{"compound": "Pd₂Pt₅Mg", "space_group": "C2/m", "system": "silver dopant on a palladium site, 1/8 substitution", "method": "r2SCAN meta-GGA", "DOS near E_F (about ±0.4 eV) [states/eV per atom]": 0.867}
{"compound": "Bi₂La₄AsN₂", "space_group": "C2/m", "system": "antimony dopant on a bismuth site, 1/6 substitution", "method": "rev-vdW-DF2", "DOS near E_F (about ±0.4 eV) [states/eV per atom]": 0.349}
{"compound": "LaHfCo10", "space_group": "Pmmm", "system": "neutral Co vacancy (site 3 of 5), 24-atom cell", "method": "DFT (PBEsol)", "DOS near E_F (about ±0.4 eV) [states/eV per atom]": 1.337, "DOS spin polarization near E_F [%]": -57.92, "net spin magnetisation per cell [μB]": 24.37, "largest local spin magnetic moment μ_spin [μB]": 1.473}
{"compound": "PdPt₂LaSi₂", "space_group": "C2/m", "system": "aluminum dopant on a platinum site, 1/8 substitution", "method": "HISS", "DOS near E_F (about ±0.4 eV) [states/eV per atom]": 0.328}